We ran HSE06 on a molybdenum-for-zirconium substitution in antiferroelectric PZO (remark: less sure for a partly filled d or f shell; a charge may not be stable; the host's gap is unsure) and found that its transition level above valence band (+1/0) is 2.44 eV, its transition level below conduction band (+1/0) is 1.49 eV, its transition level above valence band (0/-1) is 2.62 eV, its transition level below conduction band (0/-1) is 1.31 eV, its transition level above valence band (-1/-3) is 3.72 eV and its transition level below conduction band (-1/-3) is 0.21 eV.